Calculated properties

Crystal	System	Theory	Remark	Stable charge state at the VBM of Si0.5Ge0.5 [e]	Stable charge q at the Si0.5Ge0.5 conduction-band edge Fermi level position [e]
a Si vacancy near the interface of pseudomorphic Si0.5Ge0.5 on Si(001)	2.1 Å into the Si0.5Ge0.5 from interface 1, at a site bonded to 2 Ge + 2 Si	HSE06	one site in one model; shallow levels aren't counted; a nearby site is lower; a lower state of another sort isn't counted	0.00	-2
H interstitial near the interface of SiO2 and Si0.5Ge0.5(001) strained to Si	z = 0.4 Å into a-SiO2 (z = 0 at interface 1), nearest bonded atoms 1 Si at q = +1 and 1 Si at q = -1	r2SCAN	one site in one model; shallow levels aren't counted; includes a wider rearrangement of the stack	1	-1